DFT results

4H-SiC [P63mc], Re on Si's site, 4H polytype, charge 0, spin 1/2, on the hexagonal site of Si, about Cs symmetry, nucleus: C with 3 Si at 1.88 Å and 1 Re at 2.00 Å, 2.0 Å from the atom with the most spin, mean of 3 alike | r2SCAN on HSE06 geometries (remark: a mean over unlike nuclei or directions; in a test radical the isotropic part was over 25% off the all-electron value) | isotropic ¹³C hyperfine coupling a: -9.48 MHz | axial ¹³C hyperfine coupling b (A∥ = a + 2b): 1.63 MHz
BN [F-43m], C on N's site next to Mg on B's site, charge +1, spin 1/2, about C1 symmetry, nucleus: C with 3 B at 1.52 to 1.61 Å, 1 N at 1.56 Å and 1 Mg at 1.92 Å, part of the defect, 3.23 Å from the atom with the most spin | HSE06 (remark: probably depends on the cell's size) | isotropic ¹³C hyperfine coupling a: -0.45 MHz | axial ¹³C hyperfine coupling b (A∥ = a + 2b): 2.52 MHz | net spin on the atom (in its Voronoi cell): 0.017 electrons | net p spin on the atom (in its PAW sphere): 0.013 electrons
diamond (C), silver on a lattice site (Ag_C), charge -2, spin 1/2, about Cs symmetry, nucleus: C with 3 C at 1.48 to 1.49 Å and 1 Ag at 1.91 Å, with the most spin | r2SCAN on HSE06 geometries (remark: in a test radical the isotropic part was over 25% off the all-electron value) | isotropic ¹³C hyperfine coupling a: 84.2 MHz | axial ¹³C hyperfine coupling b (A∥ = a + 2b): 45.5 MHz
alpha-Al₂O₃, hafnium–carbon defect pair (Hf_Al–C_Al), charge +1, spin 1/2, about C3 symmetry, nucleus: C with 3 O at 1.39 Å, part of the defect and with the most spin | HSE06 (remark: this charge is never the stable one) | isotropic ¹³C hyperfine coupling a: 502 MHz | axial ¹³C hyperfine coupling b (A∥ = a + 2b): 76.8 MHz | net spin on the atom (in its Voronoi cell): 0.681 electrons | net s spin on the atom (in its PAW sphere): 0.077 electrons | net p spin on the atom (in its PAW sphere): 0.383 electrons
HfZrO4 [Pc], C on O's site next to C on O's site, polar orthorhombic phase, Hf and Zr in alternate (001) planes, charge +1, spin 1/2, on the O site with 2 Hf and 2 Zr at a mean 2.19 Å and the O site with 2 Hf and 2 Zr at a mean 2.19 Å, about C1 symmetry, nucleus: C with 1 C at 1.30 Å, 2 Zr at 2.27 to 2.32 Å and 2 Hf at 2.52 to 2.89 Å, part of the defect, 1.3 Å from the atom with the most spin | DD-PBE0 on HSE06 geometries (remark: this charge is never the stable one) | isotropic ¹³C hyperfine coupling a: -10.4 MHz | axial ¹³C hyperfine coupling b (A∥ = a + 2b): 21.0 MHz | net spin on the atom (in its Voronoi cell): 0.231 electrons
wurtzite AlN, germanium–carbon defect pair (Ge_Al–C_N), charge -1, spin 1/2, about Cs symmetry, nucleus: C with 1 Ge at 1.91 Å and 3 Al at 1.93 to 1.95 Å, part of the defect, 1.91 Å from the atom with the most spin | HSE06 (remark: this charge is never the stable one; rough, as it's sensitive to the k-mesh) | isotropic ¹³C hyperfine coupling a: 2.37 MHz | axial ¹³C hyperfine coupling b (A∥ = a + 2b): 0.79 MHz
monoclinic Ga₂O₃, iron–carbon defect pair (Fe_Ga–C_O), charge +1, spin 2, on the Ga site with 6 O at a mean 2.00 Å and the O site with 3 Ga at a mean 1.87 Å, about Cs symmetry, nucleus: C with 1 O at 1.44 Å, 2 Ga at 1.99 Å and 1 Fe at 2.09 Å, part of the defect, 2.09 Å from the atom with the most spin | PBEsol on HSE06 geometries (remark: may be spin-contaminated) | isotropic ¹³C hyperfine coupling a: -8.70 MHz | axial ¹³C hyperfine coupling b (A∥ = a + 2b): -4.31 MHz | net spin on the atom (in its Voronoi cell): -0.142 electrons